Calculated properties

Compound; Symmetry; System; Theory; Remark; Result
intermetallic LiPd2Sn; Fm-3m; -; TASK; "not checked against measurements; the lattice has imaginary phonons at 295 K in one or more functionals"; "G/A (ballistic) across (001) 0.910 ×10¹⁵ S/m²; G/A (ballistic) across (110) 0.899 ×10¹⁵ S/m²; G/A (ballistic) across (111) 0.918 ×10¹⁵ S/m²; mean ballistic G/A, averaged over all planes 0.907 ×10¹⁵ S/m²"
amorphous SiO2 with 4.1 OH per nm²; -; "reaction Ru(PhEt)(Et-chd) → Ru(PhEt)* + Et-chd (with further changes of bonds; Ru(PhEt)(Et-chd) = (1-ethyl-1,4-cyclohexadiene)(ethylbenzene)ruthenium), 1.45 nm² cell"; HSE06-D3(BJ)//r2SCAN+rVV10; "not checked against measurements; one patch of a glass that a learned potential made; other bonds change too; the slab has a lower form"; overall reaction energy, separated reactants to separated products 0.71 eV
MoF5_ads on molybdenum (110); -; -; optB88-vdW//rev-vdW-DF2; "the same calculation in rev-vdW-DF2 missed its lab check; some starts fell apart, so it may be short-lived"; "Ead (negative = bound) -4.08 eV; formation energy with Mo(s), HF(g) and H2(g) as reference states -5.11 eV"
reactant complex of the gas-phase oxidative addition Ru(PhEt) + HI → RuH(PhEt)I; -; "triplet; PhEt: ethylbenzene"; PW6B95-D3(BJ)//ωB97X-D3(BJ) (ωB97X-V for some structures); not checked against measurements; relative enthalpy at 298 K (vs. separated reactants) -75.5 kJ mol⁻¹
surface step RuO(acac)* → RuO* + acac* on the Ru(10-15) surface; -; acac: acetylacetonate; rev-vdW-DF2; this method missed its lab check; activation energy from the adsorbed reactant 0.93 eV
InGaZnO4 in the amorphous state; -; "O atom (bonded to 2 In, 1 Ga and 1 Zn; 2.72 Å from the defect) at an O vacancy holding one H (charge -1; as H on metal; the missing O was bonded to 3 In and 1 Zn; nearest metals Zn at 1.6 Å, In at 2.0 Å, In at 2.3 Å, In at 2.5 Å and Ga at 3.6 Å)"; HSE06 on r2SCAN geometries; "such values missed their lab check; a learned potential made the glass; metals trap two of the electrons, and in HSE06 such forms are almost never as stable as charge +1"; nuclear quadrupole coupling constant C_Q of ¹⁷O 2.64 MHz
clean Si0.5Ge0.5(001)-(2×1), coherently strained to the Si lattice constant (−2.0%); -; reaction GeH4(g) → GeH3* + H* (dissociative adsorption) at the two atoms of one dimer (bare Si and bare Si), surface supercell of 2.36 nm²; transition-state theory on rev-vdW-DF2//r2SCAN+rVV10; "r2SCAN+rVV10 missed its lab check on barriers; one random arrangement of the alloy"; "log10 k (s⁻¹) for barrier crossing from the adsorbed state, 800 °C 9.9; log10 k (s⁻¹) for barrier crossing from the adsorbed state, 1000 °C 10.3"
amorphous mixed oxide of indium, gallium and zinc in the atomic proportions 1:3:6; -; O atom (bonded to 1 In, 1 Ga and 1 Zn at 1.80 to 2.14 Å), non-defective cell, melt-quench realization 2; HSE06 on r2SCAN geometries; "such values missed their lab check; a learned potential made the glass"; nuclear quadrupole coupling constant C_Q of ¹⁷O 5.38 MHz
H/Ge(100)-(2×1) with H-Ge-Ge-H dimers; -; etch step (*Ge)2(*GeH)GeF + HCl(g) → (*Ge)2GeClF + *GeH2 (HCl breaking the Ge-Ge dimer bond), in-plane cell area of 1.28 nm²; RPBE//r2SCAN+rVV10; not checked against measurements; "E_ads = E(surface + reactant) − E(surface) − E(reactant) -0.03 eV; energy of the product state with respect to the non-interacting reactants -0.18 eV"
dissociative (e,2e) reaction of gas-phase CF3CO leading to atomic O and rearranged CF3C⁺; -; parent molecule: trifluoroacetyl radical; r2SCAN-D4//ωB97X-D3(BJ); not checked against measurements; 0 K thermochemical limit for the reaction 16.51 eV
a-InGaO (In:Ga = 3:1); -; "O atom (neighbours Ga at 1.89 Å (which has 3 O), In at 2.22 Å (5 O), In at 2.27 Å (6 O), In at 2.36 Å (5 O); 2.65 Å from the defect) at an O vacancy (charge +1; the missing O was bonded to 3 In and 1 Ga; nearest metals Ga at 1.8 Å, In at 2.3 Å, In at 2.4 Å, In at 3.2 Å and In at 3.7 Å)"; r2SCAN; "not checked against measurements; a learned potential made the glass; it may ionize in a larger cell; this form is never the stable one in HSE06"; "¹⁷O isotropic hyperfine coupling constant -85.0 MHz; smallest-magnitude principal value of the ¹⁷O hyperfine tensor -74.0 MHz; intermediate-magnitude principal value of the ¹⁷O hyperfine tensor -75.0 MHz; largest-magnitude principal value of the ¹⁷O hyperfine tensor -107 MHz"
interface between SiO2 and Si(110); -; Si dangling bond (backed by three Si, a centre of the Pb family) near the interface, 1.0 Å into Si from interface 1, EF = E_VBM(Si), H2 molecule reference; r2SCAN; "one site in one model; not checked against measurements"; "formation energy in charge state +1, referenced to the H-passivated site 1.24 eV; formation energy in charge state 0, referenced to the H-passivated site 1.12 eV; formation energy in charge state -1, referenced to the H-passivated site 1.78 eV"
fluorinated monoclinic HfO2(001), with 7.6 bridging F per nm²; -; recoil ejection of O from the surface, T = 0 K, cell area A = 1.06 nm², outward recoil ⊥ surface, O bound to 2 substrate Hf atoms, height −0.21 Å relative to the topmost atom; PBEsol on r2SCAN geometries; not checked against measurements; energy cost of removing a neutral oxygen atom with all atomic positions fixed 10.14 eV
amorphous Si3N4 with 4.3 NH2 and 4.3 NH per nm², carrying the product of N-H* + Mo(NMe2)4 → N-Mo(NMe2)3* + HNMe2; -; reaction Mo(NMe2)3* + H2 → MoH(NMe2)2* + HNMe2, cell footprint 1.16 nm², gas pressure set to 10 Pa; transition-state theory on rev-vdW-DF2//r2SCAN+rVV10; "not checked against measurements; its edge-sharing tetrahedra may be unusually reactive; one patch of a glass that a learned potential made; the reference surface relaxed to a lower form; the slab has a lower form"; "Arrhenius activation energy of the reaction from the adsorbed state at 250 °C 1.00 eV; decadic logarithm of the rate coefficient in s⁻¹ for reaction out of the adsorbed state at 250 °C 3.6; lg of the reactive collision probability at the surface at 250 °C -12.7"
neutral S atom interacting with a neutral Xe atom in vacuum; -; head-on impact, CM-frame energies, lowest electronic state obtained; scalar-relativistic LDA; not checked against measurements; "apsis of the collision at 1 eV 2.014 Å; apsis of the collision at 3 eV 1.871 Å; apsis of the collision at 10 eV 1.657 Å; apsis of the collision at 30 eV 1.422 Å; apsis of the collision at 100 eV 1.127 Å; apsis of the collision at 300 eV 0.839 Å"
bare (110)-oriented tungsten surface; -; F atom (bonded to 2 W of the surface) of adsorbed atomic F, adsorbate coverage of 0.88 per nm²; RPBE ΔSCF on r2SCAN+rVV10 geometries; its lab check passed, but had no case like this; EB(F 1s) (EF = 0, calibrated to one experimental line) 684.26 eV